r2SCAN+rVV10 shifted to the HSE06 gap gives BaO (baria) (space group P6_3/mmc) a direct-transition absorption onset at α = 1 × 10⁴ cm⁻¹ of 4.10 eV, a calculated offset of the absorption onset above the band gap of 0.61 eV, a direct-transition absorption onset at α = 10 × 10⁴ cm⁻¹ of 5.14 eV, a coefficient of direct absorption for 589 nm light of 0.00 per μm and an ideal solar cell efficiency for a 0.5 μm thick absorber with direct absorption only of 0.0 %.
r2SCAN+rVV10 shifted to the HSE06 gap gives Rb2CuCl3F (space group Amm2) a direct-transition absorption onset at α = 1 × 10⁴ cm⁻¹ of 3.36 eV, a calculated offset of the absorption onset above the band gap of 0.10 eV, a direct-transition absorption onset at α = 10 × 10⁴ cm⁻¹ of 3.36 eV, a coefficient of direct absorption for 589 nm light of 0.00 per μm and an ideal solar cell efficiency for a 0.5 μm thick absorber with direct absorption only of 0.6 %.
r2SCAN shifted to the HSE06 gap predicts that CeTh2O6 (space group P-3m1) has a direct-transition absorption onset at α = 1 × 10⁴ cm⁻¹ of 3.67 eV, a calculated offset of the absorption onset above the band gap of 0.13 eV, a direct-transition absorption onset at α = 10 × 10⁴ cm⁻¹ of 3.78 eV, a coefficient of direct absorption for 589 nm light of 0.00 per μm and an ideal solar cell efficiency for a 0.5 μm thick absorber with direct absorption only of 0.7 %.
r2SCAN+rVV10 shifted to the HSE06 gap predicts that K2SiS3 (potassium metathiosilicate) (space group C2/m) has a direct-transition absorption onset at α = 1 × 10⁴ cm⁻¹ of 4.41 eV, a calculated offset of the absorption onset above the band gap of 0.64 eV, a direct-transition absorption onset at α = 10 × 10⁴ cm⁻¹ of 4.98 eV, a coefficient of direct absorption for 589 nm light of 0.00 per μm and an ideal solar cell efficiency for a 0.5 μm thick absorber with direct absorption only of 0.0 %.
r2SCAN+rVV10 shifted to the HSE06 gap gives Fr2NbSCl5 (space group I4mm) a direct-transition absorption onset at α = 1 × 10⁴ cm⁻¹ of 3.60 eV, a calculated offset of the absorption onset above the band gap of 0.55 eV, a direct-transition absorption onset at α = 10 × 10⁴ cm⁻¹ of 3.77 eV, a coefficient of direct absorption for 589 nm light of 0.00 per μm and an ideal solar cell efficiency for a 0.5 μm thick absorber with direct absorption only of 1.3 %.
r2SCAN+rVV10 shifted to the HSE06 gap predicts that AgV2F12 (space group P-1) has a direct-transition absorption onset at α = 1 × 10⁴ cm⁻¹ of 3.19 eV, a calculated offset of the absorption onset above the band gap of 0.17 eV, a direct-transition absorption onset at α = 10 × 10⁴ cm⁻¹ of 4.03 eV, a coefficient of direct absorption for 589 nm light of 0.00 per μm and an ideal solar cell efficiency for a 0.5 μm thick absorber with direct absorption only of 0.7 %.
r2SCAN+rVV10 shifted to the HSE06 gap gives ordered Rb0.5Na1.5S (space group C2/m) a direct-transition absorption onset at α = 1 × 10⁴ cm⁻¹ of 2.97 eV, a calculated offset of the absorption onset above the band gap of 0.09 eV, a direct-transition absorption onset at α = 10 × 10⁴ cm⁻¹ of 3.60 eV, a coefficient of direct absorption for 589 nm light of 0.00 per μm and an ideal solar cell efficiency for a 0.5 μm thick absorber with direct absorption only of 4.8 %.
r2SCAN+rVV10 shifted to the HSE06 gap predicts that KTmMgBr6 (space group P-31c) (remark: 4f levels left out) has a direct-transition absorption onset at α = 1 × 10⁴ cm⁻¹ of 5.82 eV, a calculated offset of the absorption onset above the band gap of 0.09 eV, a direct-transition absorption onset at α = 10 × 10⁴ cm⁻¹ of 5.93 eV, a coefficient of direct absorption for 589 nm light of 0.00 per μm and an ideal solar cell efficiency for a 0.5 μm thick absorber with direct absorption only of 0.0 %.
r2SCAN+rVV10 shifted to the HSE06 gap predicts that C10H7F3N2O2S (space group P-1) has a direct-transition absorption onset at α = 1 × 10⁴ cm⁻¹ of 3.62 eV, a calculated offset of the absorption onset above the band gap of 0.01 eV, a direct-transition absorption onset at α = 10 × 10⁴ cm⁻¹ of 3.62 eV, a coefficient of direct absorption for 589 nm light of 0.00 per μm and an ideal solar cell efficiency for a 0.5 μm thick absorber with direct absorption only of 0.8 %.
r2SCAN+U+rVV10 shifted to the HSE06 gap gives CsNiBr3 (caesium nickel bromide) (space group P6_3/mmc) a direct-transition absorption onset at α = 1 × 10⁴ cm⁻¹ of 3.79 eV, a calculated offset of the absorption onset above the band gap of 0.11 eV, a direct-transition absorption onset at α = 10 × 10⁴ cm⁻¹ of 4.08 eV, a coefficient of direct absorption for 589 nm light of 0.00 per μm and an ideal solar cell efficiency for a 0.5 μm thick absorber with direct absorption only of 0.3 %.
r2SCAN+U+rVV10 shifted to the HSE06 gap predicts that C12H20CoN2O12 (space group P-1) has a direct-transition absorption onset at α = 1 × 10⁴ cm⁻¹ of 3.84 eV, a calculated offset of the absorption onset above the band gap of 0.54 eV, a direct-transition absorption onset at α = 10 × 10⁴ cm⁻¹ of 3.90 eV, a coefficient of direct absorption for 589 nm light of 0.00 per μm and an ideal solar cell efficiency for a 0.5 μm thick absorber with direct absorption only of 0.6 %.
r2SCAN+U+rVV10 shifted to the HSE06 gap predicts that FrFeI3 (space group C2/c) has a direct-transition absorption onset at α = 1 × 10⁴ cm⁻¹ of 3.51 eV, a calculated offset of the absorption onset above the band gap of 0.17 eV, a direct-transition absorption onset at α = 10 × 10⁴ cm⁻¹ of 3.82 eV, a coefficient of direct absorption for 589 nm light of 0.00 per μm and an ideal solar cell efficiency for a 0.5 μm thick absorber with direct absorption only of 1.1 %.
r2SCAN shifted to the HSE06 gap predicts that LiAlF4 (lithium aluminum tetrafluoride) (space group P2_1/c) has a direct-transition absorption onset at α = 1 × 10⁴ cm⁻¹ of 10.27 eV, a calculated offset of the absorption onset above the band gap of 0.07 eV, a direct-transition absorption onset at α = 10 × 10⁴ cm⁻¹ of 11.21 eV, a coefficient of direct absorption for 589 nm light of 0.00 per μm and an ideal solar cell efficiency for a 0.5 μm thick absorber with direct absorption only of 0.0 %.
r2SCAN shifted to the HSE06 gap predicts that RbYBe2F8 (space group C2/m) has a direct-transition absorption onset at α = 1 × 10⁴ cm⁻¹ of 9.02 eV, a calculated offset of the absorption onset above the band gap of 0.15 eV, a direct-transition absorption onset at α = 10 × 10⁴ cm⁻¹ of 10.47 eV, a coefficient of direct absorption for 589 nm light of 0.00 per μm and an ideal solar cell efficiency for a 0.5 μm thick absorber with direct absorption only of 0.0 %.
r2SCAN shifted to the HSE06 gap gives GaO (space group Imm2) a direct-transition absorption onset at α = 1 × 10⁴ cm⁻¹ of 2.86 eV, a calculated offset of the absorption onset above the band gap of 0.05 eV, a direct-transition absorption onset at α = 10 × 10⁴ cm⁻¹ of 4.62 eV, a coefficient of direct absorption for 589 nm light of 0.00 per μm and an ideal solar cell efficiency for a 0.5 μm thick absorber with direct absorption only of 5.9 %.
r2SCAN+U shifted to the HSE06 gap gives CaMoF5 (space group C2/c) a direct-transition absorption onset at α = 1 × 10⁴ cm⁻¹ of 4.88 eV, a calculated offset of the absorption onset above the band gap of 1.16 eV, a direct-transition absorption onset at α = 10 × 10⁴ cm⁻¹ of 7.94 eV, a coefficient of direct absorption for 589 nm light of 0.00 per μm and an ideal solar cell efficiency for a 0.5 μm thick absorber with direct absorption only of 0.0 %.
r2SCAN+rVV10 shifted to the HSE06 gap predicts that Na2SrPbBr6 (space group R3) has a direct-transition absorption onset at α = 1 × 10⁴ cm⁻¹ of 4.83 eV, a calculated offset of the absorption onset above the band gap of 0.05 eV, a direct-transition absorption onset at α = 10 × 10⁴ cm⁻¹ of 5.01 eV, a coefficient of direct absorption for 589 nm light of 0.00 per μm and an ideal solar cell efficiency for a 0.5 μm thick absorber with direct absorption only of 0.0 %.
r2SCAN+U shifted to the HSE06 gap predicts that Ca2VO4 (space group P21/c) has a direct-transition absorption onset at α = 1 × 10⁴ cm⁻¹ of 2.89 eV, a calculated offset of the absorption onset above the band gap of 0.08 eV, a direct-transition absorption onset at α = 10 × 10⁴ cm⁻¹ of 5.87 eV, a coefficient of direct absorption for 589 nm light of 0.00 per μm and an ideal solar cell efficiency for a 0.5 μm thick absorber with direct absorption only of 3.9 %.
r2SCAN+rVV10 shifted to the HSE06 gap gives PaSn2Br8 (space group C2/m) a direct-transition absorption onset at α = 1 × 10⁴ cm⁻¹ of 4.19 eV, a calculated offset of the absorption onset above the band gap of 1.24 eV, a direct-transition absorption onset at α = 10 × 10⁴ cm⁻¹ of 5.12 eV, a coefficient of direct absorption for 589 nm light of 0.00 per μm and an ideal solar cell efficiency for a 0.5 μm thick absorber with direct absorption only of 0.5 %.
r2SCAN+rVV10 shifted to the HSE06 gap gives C4H12FeN10S4 (space group P-1) a direct-transition absorption onset at α = 1 × 10⁴ cm⁻¹ of 4.44 eV, a calculated offset of the absorption onset above the band gap of 0.55 eV, a direct-transition absorption onset at α = 10 × 10⁴ cm⁻¹ of 5.00 eV, a coefficient of direct absorption for 589 nm light of 0.00 per μm and an ideal solar cell efficiency for a 0.5 μm thick absorber with direct absorption only of 0.0 %.
r2SCAN+rVV10 shifted to the HSE06 gap gives C26H19N3O6 (space group C2) a direct-transition absorption onset at α = 1 × 10⁴ cm⁻¹ of 3.83 eV, a calculated offset of the absorption onset above the band gap of 0.69 eV, a direct-transition absorption onset at α = 10 × 10⁴ cm⁻¹ of 4.36 eV, a coefficient of direct absorption for 589 nm light of 0.00 per μm and an ideal solar cell efficiency for a 0.5 μm thick absorber with direct absorption only of 0.4 %.
r2SCAN shifted to the HSE06 gap gives corundum-type Mg4Ta2O9 (space group P-3c1) a direct-transition absorption onset at α = 1 × 10⁴ cm⁻¹ of 6.01 eV, a calculated offset of the absorption onset above the band gap of 0.03 eV, a direct-transition absorption onset at α = 10 × 10⁴ cm⁻¹ of 6.68 eV, a coefficient of direct absorption for 589 nm light of 0.00 per μm and an ideal solar cell efficiency for a 0.5 μm thick absorber with direct absorption only of 0.0 %.
r2SCAN+rVV10 shifted to the HSE06 gap predicts that KCuPu2Cl8 (space group P-1) has a direct-transition absorption onset at α = 1 × 10⁴ cm⁻¹ of 2.83 eV, a calculated offset of the absorption onset above the band gap of 0.07 eV, a direct-transition absorption onset at α = 10 × 10⁴ cm⁻¹ of 3.63 eV, a coefficient of direct absorption for 589 nm light of 0.00 per μm and an ideal solar cell efficiency for a 0.5 μm thick absorber with direct absorption only of 6.4 %.
r2SCAN+rVV10 shifted to the HSE06 gap gives RbNa2I3 (space group Immm) a direct-transition absorption onset at α = 1 × 10⁴ cm⁻¹ of 4.63 eV, a calculated offset of the absorption onset above the band gap of 0.19 eV, a direct-transition absorption onset at α = 10 × 10⁴ cm⁻¹ of 5.37 eV, a coefficient of direct absorption for 589 nm light of 0.00 per μm and an ideal solar cell efficiency for a 0.5 μm thick absorber with direct absorption only of 0.0 %.
r2SCAN+rVV10 shifted to the HSE06 gap predicts that LiClF (space group P-1) has a direct-transition absorption onset at α = 1 × 10⁴ cm⁻¹ of 4.79 eV, a calculated offset of the absorption onset above the band gap of 0.08 eV, a direct-transition absorption onset at α = 10 × 10⁴ cm⁻¹ of 6.45 eV, a coefficient of direct absorption for 589 nm light of 0.00 per μm and an ideal solar cell efficiency for a 0.5 μm thick absorber with direct absorption only of 0.0 %.
r2SCAN shifted to the HSE06 gap gives CuSnF6 (space group P-1) a direct-transition absorption onset at α = 1 × 10⁴ cm⁻¹ of 4.67 eV, a calculated offset of the absorption onset above the band gap of 0.01 eV, a direct-transition absorption onset at α = 10 × 10⁴ cm⁻¹ of 4.71 eV, a coefficient of direct absorption for 589 nm light of 0.00 per μm and an ideal solar cell efficiency for a 0.5 μm thick absorber with direct absorption only of 0.0 %.
r2SCAN shifted to the HSE06 gap predicts that alpha-lead(II) orthovanadate has a direct-transition absorption onset at α = 1 × 10⁴ cm⁻¹ of 4.11 eV, a calculated offset of the absorption onset above the band gap of 0.03 eV, a direct-transition absorption onset at α = 10 × 10⁴ cm⁻¹ of 4.37 eV, a coefficient of direct absorption for 589 nm light of 0.00 per μm and an ideal solar cell efficiency for a 0.5 μm thick absorber with direct absorption only of 0.0 %.
r2SCAN+rVV10 shifted to the HSE06 gap gives Ba(OH)2·3H2O (space group Pnma) a direct-transition absorption onset at α = 1 × 10⁴ cm⁻¹ of 6.91 eV, a calculated offset of the absorption onset above the band gap of 0.17 eV, a direct-transition absorption onset at α = 10 × 10⁴ cm⁻¹ of 7.92 eV, a coefficient of direct absorption for 589 nm light of 0.00 per μm and an ideal solar cell efficiency for a 0.5 μm thick absorber with direct absorption only of 0.0 %.
r2SCAN+rVV10 shifted to the HSE06 gap predicts that C14H16N2O6Zn (space group P-1) has a direct-transition absorption onset at α = 1 × 10⁴ cm⁻¹ of 4.84 eV, a calculated offset of the absorption onset above the band gap of 0.50 eV, a direct-transition absorption onset at α = 10 × 10⁴ cm⁻¹ of 5.28 eV, a coefficient of direct absorption for 589 nm light of 0.00 per μm and an ideal solar cell efficiency for a 0.5 μm thick absorber with direct absorption only of 0.0 %.
r2SCAN+rVV10 shifted to the HSE06 gap gives Rb2Hg2PdBr8 (space group C2/m) a direct-transition absorption onset at α = 1 × 10⁴ cm⁻¹ of 2.83 eV, a calculated offset of the absorption onset above the band gap of 0.07 eV, a direct-transition absorption onset at α = 10 × 10⁴ cm⁻¹ of 3.73 eV, a coefficient of direct absorption for 589 nm light of 0.00 per μm and an ideal solar cell efficiency for a 0.5 μm thick absorber with direct absorption only of 4.9 %.
r2SCAN+rVV10 shifted to the HSE06 gap predicts that C3H3O3F4 (space group C2/c) has a direct-transition absorption onset at α = 1 × 10⁴ cm⁻¹ of 6.71 eV, a calculated offset of the absorption onset above the band gap of 0.07 eV, a direct-transition absorption onset at α = 10 × 10⁴ cm⁻¹ of 6.76 eV, a coefficient of direct absorption for 589 nm light of 0.00 per μm and an ideal solar cell efficiency for a 0.5 μm thick absorber with direct absorption only of 0.0 %.
r2SCAN+U shifted to the HSE06 gap gives CaFeSi2O6 (space group P-1) a direct-transition absorption onset at α = 1 × 10⁴ cm⁻¹ of 4.88 eV, a calculated offset of the absorption onset above the band gap of 1.25 eV, a direct-transition absorption onset at α = 10 × 10⁴ cm⁻¹ of 6.89 eV, a coefficient of direct absorption for 589 nm light of 0.00 per μm and an ideal solar cell efficiency for a 0.5 μm thick absorber with direct absorption only of 0.0 %.